DFT results

HoAsO4 (I41/amd), (110) surface, 7.5 Å film; HSE06 hybrid DFT; EA: 3.5 eV